| compound | space group | system | method | remark | result |
|---|---|---|---|---|---|
| IrPt₄Ni₇ | #164 | - | r2SCAN | doubtful: it includes the strain energy of another functional's geometry | E_form -0.04 eV per atom |
| Ga₃NP₂ | #119 | (100) facet, 3.6 Å thin film | PBEsol | - | specific surface energy 0.64 J/m2 |
| W₂MoSi₅C₈ | #160 | C-site Ge (GeC) (site 1 of 8), 12.5% Ge doping | HSE06 | - | density of states N(E) averaged over approximately EF ± 0.4 eV 0.282 states/eV per atom |
| ScPt₂Zn | #194 | - | PBEsol | - | density of states N(E) averaged over approximately EF ± 0.2 eV 0.412 states/eV per atom; GH 47.58 GPa; E_VRH 130.0 GPa; second-order elastic constant C11 234.9 GPa; second-order elastic constant C12 130.4 GPa; second-order elastic constant C13 120.7 GPa |